First-principles data

HSE run on CrTi2ZrN4 (R3m) finished: density of states within about 0.4 eV of the Fermi level = 0.236 states/eV per atom, spin polarisation near the Fermi level = -16.86 %, largest spin moment on one atom = 2.408 μB
HSE run on trigonal KLiRhF₆ (P312, trigonal), (11-20) facet, film 7.8 angstroms in thickness finished: largest spin moment on one atom = 0.579 μB
GGA-PBEsol run on orthorhombic Sr₄Pd₃Au₅Sn₂Ge₆ (Fmm2, orthorhombic) finished: density of states within about 0.4 eV of the Fermi level = 0.458 states/eV per atom, energy of mixing from Sr2Pd4SnGe3 and Sr2Au4SnGe3 in the P-4m2 structure = 2.639 meV/atom
SevenNet-l3i5 (machine-learned potential) run on Ir2Cu2S5O (P1) finished: formation energy = -0.23 eV per atom